Calculated properties

Calculations on Ti3P2S3 (P-62m, hexagonal) (-1.5% biaxial strain parallel to (0001)) with DFT-PBE yield a strain along the (0001) plane normal of 0.924 %. Calculations on Sn5MgO6 (P4mm) (+1.6% biaxial strain in the (001) plane, other dimensions held) with PBE0@PBE yield a calculated bandgap energy of 1.87 eV.